First-principles data

| crystal | space group | case | theory | remark | mean distance to the nearest neighbour [Å] | distance between the film's outermost nuclei [Å] | shortest distance between two atoms [Å] |
|---|---|---|---|---|---|---|---|
| trigonal AgAlSe2 | P3m1 | (11-20) surface, film thickness 3.7 Å | hybrid DFT (HSE06) | - | 2.457 | 2.445 | 2.430 |
| hexagonal IrCu3 | P63/mmc | (10-10) surface, film thickness 4.5 Å | DFT (r2SCAN) | - | 2.505 | 2.911 | 2.498 |
| W4AlSe8 | F-43m | (001) surface, 5.1 Å film | DFT (r2SCAN) | - | 2.461 | 3.260 | 2.417 |
| trigonal CsKCd2P2 | P-3m1 | (11-20) surface, film thickness 8.8 Å | hybrid DFT (HSE06) | - | 2.776 | 8.013 | 2.396 |
| cubic PuRu | Pm-3m | (110) surface, film thickness 7.0 Å | DFT (PBEsol) | doubtful | 2.745 | 4.950 | 2.585 |
| orthorhombic Ni2VP3 | Pmc21 | (110) surface, film thickness 9.0 Å | DFT (r2SCAN) | - | 2.232 | 9.144 | 2.168 |
| tetragonal Rb2TeAt6 | I4/m | (101) surface, film thickness 20.2 Å | hybrid DFT (HSE06) | - | 3.225 | 17.82 | 3.028 |
| tetragonal TiRh4Al5 | P4/mmm | (110) surface, film thickness 4.2 Å | DFT (r2SCAN) | - | 2.529 | 2.109 | 2.474 |
| rhombohedral Zr2AlC | R-3m | (11-20) surface, film thickness 4.9 Å | DFT (r2SCAN) | - | 2.359 | 3.163 | 2.172 |
| Pt8Ag | I4/mmm | (100) surface, 5.0 Å film | DFT (r2SCAN) | - | 2.665 | 3.333 | 2.643 |
| HfTi4N5 | I4/mmm | (110) surface, 6.4 Å film | DFT (r2SCAN) | - | 2.063 | 4.566 | 1.976 |
| Ag2AsS3 | Imm2 | (010) surface, 5.7 Å film | DFT (r2SCAN) | - | 2.336 | 3.711 | 2.205 |